First-principles data

compound & symmetry & theory & mean phonon frequency (Te) [cm-1] & mean phonon frequency (O) [cm-1] \\
\hline
tellurium(IV) oxide & C2/c & r²SCAN+rVV10 & 177 & 436 \\